compound & symmetry & method & reflectivity for light of wavelength 450 nm [%] & reflectivity for light of wavelength 550 nm [%] & reflectivity for light of wavelength 633 nm [%] & reflectivity for light of wavelength 650 nm [%] \\
\hline
In$_3$Pt$_2$Sr & Cmcm, #63 & DFT-r2SCAN & 52 & 55 & 54 & 54 \\
PdCrAs & P$\bar{6}$2m, #189 & DFT-r2SCAN & 52 & 50 & 50 & 50 \\
TbRhZn & Pnma & DFT-r2SCAN & 55 & 56 & 56 & 56 \\
Al$_3$Au$_4$CuCa$_2$ & P$\bar{4}$m2, #115 & DFT-r2SCAN & 63 & 75 & 75 & 75 \\
Al$_4$MgSc$_5$ & P4/mmm, #123 & DFT-r2SCAN & 55 & 61 & 61 & 61 \\
Ba2La3S6 & C2/m & r2SCAN+rVV10 & 16 & 12 & 13 & 13 \\
AgPt$_4$ & Immm, #71 & DFT-r2SCAN & 66 & 73 & 74 & 75 \\
Mn$_4$Cr$_3$V & Pmmm, #47 & DFT-r2SCAN & 43 & 43 & 44 & 44 \\
MgYSi$_2$ & I4$_1$/amd, #141 & DFT-r2SCAN & 50 & 51 & 52 & 52 \\
Pt$_8$Sr$_3$Ba & R3m, #160 & DFT-r2SCAN & 47 & 62 & 63 & 63 \\
Pt$_6$La$_5$Ca & Immm, #71 & DFT-r2SCAN & 45 & 48 & 49 & 48 \\
Al$_2$InMg & P4mm, #99 & DFT-r2SCAN & 91 & 90 & 90 & 89 \\
Ca2LaIr & Pnma & DFT-r2SCAN & 47 & 50 & 53 & 54 \\
AgBa$_2$N & Cmcm, #63 & r2SCAN+rVV10 & 47 & 47 & 46 & 46 \\
In$_6$Zn$_3$Sr$_2$ & P$\bar{6}$2m, #189 & DFT-r2SCAN & 68 & 64 & 62 & 63 \\
Ni3ZnB & Pmma & DFT-r2SCAN & 52 & 55 & 58 & 58 \\